Calculated properties

crystal & space group & case & functional & remark & result \\
\hline
clean TiN(100) & - & bis(ethylcyclopentadienyl)ruthenium adsorbed on a full inhibitor layer of butanethiol (bound by BuSH → C4H9S* + ½ H2; 5.6 per nm²), 1.78 nm² cell & r²SCAN+rVV10 & its electronic state is in doubt; the reference layer relaxed to a lower form & d(Ru_mol···H_inh), shortest 3.15 Å; Δz of the precursor's Ru from the undisturbed layer's top heavy atom, positive above it 3.5 Å; Bader charge of the adsorbate 0.01 e \\
GeSi3 & P-4m2 & Ir on Si's site, an ordered alloy, on the 1c site with 4 Si neighbours at a mean 2.36 Å, with the pure elements as reservoirs & r²SCAN with HSE06 band edges & not checked against measurements & formation energy (E$_F$ = E$_g$/2) 0.31 eV; favoured charge state with the Fermi energy at the middle of the band gap 1 e \\
gas-phase dissociative electron attachment e⁻ + SiH2(NsBu2) → SiH(NsBu2)⁻ + H & - & - & B2GP-PLYP-D3(BJ)//ωB97X-D3(BJ) & not checked against measurements & thermochemical reaction threshold ΔE(0 K) 2.06 eV \\
amorphous Si3N4 with 4.3 NH2 and 4.3 NH per nm² & - & bis(ethylcyclopentadienyl)ruthenium adsorbed on a full inhibitor layer of CF3COOH (bound by CF3COOH + NH2* → C2O2F3* + NH3; 3.4 per nm²), 1.16 nm² cell, gas at 10 Pa & transition-state theory on ωB97M-V//r²SCAN+rVV10 & not checked against measurements; one patch of a glass that a learned potential made; the slab has a lower form; with estimated vibrations & log10 of the fractional coverage of physisorbed or chemisorbed intact molecules in equilibrium with the gas at 250 °C, not counting reactions -7.2 \\
hydroxylated α-cristobalite SiO$_2$(101) (single silanols, 4.9 OH/nm²) & - & O atom (in CHNO; bonded to C; accepting 2 H bonds from O) of reacted HNCO (turned into CH2NO2 (with OH from the slab, on Si)), coverage 0.61 per nm² & r²SCAN+rVV10 & other products may be lower & internuclear distance of the oxygen-carbon bond 1.23 Å; minimum H-to-acceptor distance in H-bonds accepted from oxygen donors 1.89 Å; Δz above the uppermost heavy atom of the adsorbate-free surface 1.0 Å \\
layered hexagonal ZnO doped with 50 cat% Mg, held flat & - & clamped to the wurtzite phase's (0001) plane at -3% biaxial strain, one quasi-random Zn24Mg24O48 cell & r2SCAN & the same calculation in HSE06 missed its lab check & computed VBM–CBM gap (counting any defect levels) 2.24 eV \\
gas-phase reaction Si(CH3)3(OC(CH3)(CHC(CH3)(O))) → Hacac + Si(CH2)(CH3)2 & - & Hacac: acetylacetone (enol) & transition-state theory on ωB97M-V//PBE0-D3(BJ) with Lindemann falloff & this method missed its lab check on main-group rates & log10 k(T, p) in s⁻¹ for T = 300 °C, p = 100 Pa, bath gas N$_2$ -14.0 \\
monoclinic HfO$_2$ & P2$_1$/c, no. 14 & Ir at an interstitial site ($\mathrm{Ir_{i}}$), net spin 1 μB at charge 0 and 0 μB at charge -1, in a metastable form at charge -1 & HISS & one charge is never the lowest (negative U); the host also self-traps holes; such values missed their lab check & photoluminescence linewidth at 0 K for recombination of a valence-band hole with the defect in charge state -1 0.51 eV \\